First-principles data

With r2SCAN, we obtain for P1 Pt3 Sr1 (space group I4mm, No. 107) a resistivity at 300 K of 97 μΩ cm. Calculations on wurtsalt ZnZrN2 ((0001) biaxial strain, ε = +1.5%) with r2SCAN yield an energy relative to the unstrained cell of 7.432 meV/atom and a mean in-plane stress, positive in tension of 6.454 GPa. With PBEsol, we obtain for Cr1 V5 (space group P4/mmm, No. 123) a volume of 13 Å³ per atom. Calculations on Ca1 N2 Zr1 (space group R-3m, No. 166) with r2SCAN yield a volume of 13 Å³ per atom.